Simulation summary

Crystal, Symmetry, System, experiment, Functional, Formation energy from the elements [eV/atom]
SbAsP2Se6, P1, spin-restricted, -, vdW-DF-cx, -0.06
CaAl2O(BO3)2, R32, -, -, HSE06, -2.96
scheelite-type CaSeO4, -, -, "CaSeO4 (phase not stated): formation enthalpy = -1112.1 kJ/mol (powder, 298 K, solution calorimetry)", PBE, -1.63
CaMnSn, P4/nmm, -, -, r2SCAN+rVV10, -0.55